| Compound | System | Functional | Remark | Thermochemical threshold energy at 0 K [eV] |
|---|---|---|---|---|
| gas-phase dissociative ionization e⁻ + ScEt2(OH) → ScEt(OH)⁺ + C2H5 + 2 e⁻ | - | r²SCAN-D4//ωB97X-D3(BJ) | not checked against measurements | 8.16 |
| gas-phase dissociative electron attachment e⁻ + LaH(iPr)2 → La(iPr)2 + H⁻ | - | ωB97M-V//ωB97X-D3(BJ) | not checked against measurements | 2.33 |
| gas-phase ion-pair formation e⁻ + La(OH)(OiPr)2 → La(OiPr)2⁺ + OH⁻ + e⁻ | - | PBE0-D3(BJ)//ωB97X-D3(BJ) | not checked against measurements | 8.07 |
| gas-phase dissociative electron attachment e⁻ + PdMe2(PMe3) → PdMe(PMe3) + CH3⁻ | - | PBE0-D3(BJ)//ωB97X-D3(BJ) | not checked against measurements | 2.00 |
| gas-phase reaction e + Fe(CO)3(PH3) → PH3⁺ + Fe(CO)3 + 2e | - | CCSD(T)//ωB97X-D3(BJ) | not checked against measurements; some of this molecule's thresholds have a large triples correction; a ground state's spin is unsure; spin-contaminated | 11.19 |
| gas-phase dissociative electron attachment e⁻ + Sb(SiMe3)Cl2 → Sb(SiMe3)Cl + Cl⁻ | - | ωB97M-V//ωB97X-D3(BJ) | not checked against measurements | -0.24 |
| the gas-phase ion-pair formation e⁻ + Se(NH2)(NEt2) → Se(NEt2)⁺ + NH2⁻ + e⁻ | - | PBE0-D3(BJ)//ωB97X-D3(BJ) | not checked against measurements | 9.10 |
| gas-phase dissociative ionization e⁻ + InPhCl2 → InCl2⁺ + Ph + 2 e⁻ | - | CCSD(T)//ωB97X-D3(BJ) | not checked against measurements | 11.31 |
| gas-phase ion-pair formation e⁻ + MoO2(NMe2) → MoO2⁻ + NMe2⁺ (rearranged) + e⁻ | - | B2GP-PLYP-D3(BJ)//ωB97X-D3(BJ) | not checked against measurements | 7.87 |
| the gas-phase dissociative electron attachment e⁻ + SbMe2Ph → SbMePh⁻ + CH3 | - | ωB97M-V//ωB97X-D3(BJ) | not checked against measurements | 1.26 |
| electron-impact cracking of Mn(CF3)(CO)5 gas to Mn(CF3)(CO)4⁺ + CO + 2e⁻ | - | ωB97M-V//ωB97X-D3(BJ) | not checked against measurements; far from the other functionals; the double hybrid and the other functionals disagree; a ground state's spin is unsure | 9.63 |
| the gas-phase dissociative ionization e⁻ + Co(CO)2(NO)(NMe3) → Co(CO)2(NMe3)⁺ + NO + 2 e⁻ | - | r²SCAN-D4//ωB97X-D3(BJ) | not checked against measurements | 8.77 |
| electron-induced heterolytic cleavage NbF2Cl3 → NbF2Cl2⁺ + Cl⁻ in the gas phase | - | CCSD(T)//ωB97X-D3(BJ) | not checked against measurements; some of this molecule's thresholds have a large triples correction | 7.74 |
| gas-phase ion-pair formation e⁻ + SnH3(NMe2) → SnH3⁻ + NMe2⁺ (rearranged) + e⁻ | - | B2GP-PLYP-D3(BJ)//ωB97X-D3(BJ) | not checked against measurements | 6.50 |
| gas-phase dissociative ionization e⁻ + La(SiMe3)Cl2 → LaCl2⁺ + SiMe3 + 2 e⁻ | - | B2GP-PLYP-D3(BJ)//ωB97X-D3(BJ) | not checked against measurements | 8.32 |
| NbF4(py)⁺ + F + 2 e⁻ channel of gas-phase electron-impact ionization of NbF5(py) | py: pyridine | ωB97M-V//ωB97X-D3(BJ) | not checked against measurements | 12.18 |
| gas-phase dissociative ionization e⁻ + Cu(acac)(py) → Cu(py)⁺ + acac + 2 e⁻ | acac: acetylacetonato, py: pyridine | r²SCAN-D4//ωB97X-D3(BJ) | not checked against measurements | 9.86 |
| gas-phase dissociative electron attachment e⁻ + AsMe2(OSiMe3) → AsMe(OSiMe3) + CH3⁻ | - | B2GP-PLYP-D3(BJ)//ωB97X-D3(BJ) | not checked against measurements | 2.70 |
| dissociative attachment of a free electron to GeCl3(NSi2H6) (gas phase, products GeCl2(NSi2H6)⁻ and Cl) | - | CCSD(T)//ωB97X-D3(BJ) | not checked against measurements | 0.36 |
| dissociative electron attachment to gas-phase ScCl3(py) yielding Cl⁻ and ScCl2(py) | py: pyridine | r²SCAN-D4//ωB97X-D3(BJ) | not checked against measurements | 1.74 |
| gas-phase dissociative electron attachment e⁻ + V(NtBu)Br3 → V(NtBu)Br2⁻ + Br | - | PBE0-D3(BJ)//ωB97X-D3(BJ) | not checked against measurements; the double hybrid and the other functionals disagree | 0.43 |
| gas-phase ion-pair formation e⁻ + BMe3(thf) → BMe2(thf)⁺ + CH3⁻ + e⁻ | thf: tetrahydrofuran | PBE0-D3(BJ)//ωB97X-D3(BJ) | not checked against measurements | 8.04 |
| gas-phase dissociative ionization e⁻ + TeCl(NEt2) → TeCl + NEt2⁺ (rearranged) + 2 e⁻ | - | r²SCAN-D4//ωB97X-D3(BJ) | not checked against measurements | 7.03 |
| the gas-phase dissociative ionization e⁻ + BMe3(PMe3) → BMe2(PMe3)⁺ + CH3 + 2 e⁻ | - | PBE0-D3(BJ)//ωB97X-D3(BJ) | not checked against measurements | 8.31 |